## HfSnO4 [Cmmm]
G0W0@r2SCAN, before the exciton results
theoretical Eg (G0W0, no excitonic correction): 4.65 eV

## chalcopyrite CdSiAs2
G0W0@r2SCAN, before the exciton results
theoretical Eg (G0W0, no excitonic correction): 1.49 eV

## Sc3GaO6 [R-3]
G0W0@r2SCAN, before the exciton results
theoretical Eg (G0W0, no excitonic correction): 7.14 eV

## rhombohedral CsIO3 [R3m]
G0W0@r2SCAN, before the exciton results
theoretical Eg (G0W0, no excitonic correction): 5.50 eV

## alpha-Mg2C3
G0W0@r2SCAN, before the exciton results
theoretical Eg (G0W0, no excitonic correction): 3.12 eV

## Pb5ZrTi4O15 [Cmm2]
G0W0@r2SCAN, before the exciton results
theoretical Eg (G0W0, no excitonic correction): 3.63 eV

## Au(SO2)(AsF6) [P21/c]
G0W0@r2SCAN, before the exciton results
theoretical Eg (G0W0, no excitonic correction): 4.69 eV

## rhombohedral CdIn4P4Se [R3m]
G0W0@r2SCAN, before the exciton results
theoretical Eg (G0W0, no excitonic correction): 1.30 eV